DFT results

[BEEF-vdW] CdGaAsS (space group R3m) (remark: without LO-TO splitting): highest optical phonon frequency at Γ = 290 cm^-1